{"compound": "ordered Mo0.75W0.25O3", "space_group": "Cm, No. 8", "system": "(001) plane strained biaxially by +1.2%", "method": "HSE06", "calculated E_g (direct) [eV]": 2.702}
{"compound": "Zr2Zn2Ag2InAl", "space_group": "P-4m2, No. 115", "method": "MACE-MPA-0 (machine-learned potential)", "remark": "without LO-TO splitting", "top zone-centre optical mode [cm-1]": 238}
{"compound": "Sr2CoZnO2Se2", "space_group": "P3m1, No. 156", "method": "CHGNet 0.3.0+D3(BJ) (machine-learned potential)", "remark": "not the ground state", "Voigt–Reuss–Hill shear modulus [GPa]": 16.80, "VRH Young's modulus [GPa]": 45.83, "elastic constant C11 [GPa]": 77.74, "elastic constant C12 [GPa]": 48.42, "elastic constant C13 [GPa]": 47.37, "elastic constant C33 [GPa]": 65.15}
{"compound": "HfZrTiS6", "space_group": "Cm", "system": "-2.4% uniaxial strain along [010]", "method": "rVV10", "volume per atom [Å³ per atom]": 21.5}
{"compound": "Mg2NH", "space_group": "R-3m, No. 166", "method": "PBEsol", "remark": "without LO-TO splitting", "top zone-centre optical mode [cm-1]": 817}
{"compound": "AgC2N3", "space_group": "Pnma, No. 62", "system": "(001) in-plane biaxial strain of +2%, no out-of-plane cell relaxation", "method": "HSE06", "calculated E_g (direct) [eV]": 5.150}
{"compound": "cesium lanthanum sulfide CsLaS2", "space_group": "R-3m, No. 166", "method": "HSE06", "calculated VBM–CBM gap [eV]": 3.35}
{"compound": "ordered Cs1.5K0.5Te", "space_group": "P-4m2, No. 115", "method": "r2SCAN", "heat of formation [eV per atom]": -1.22}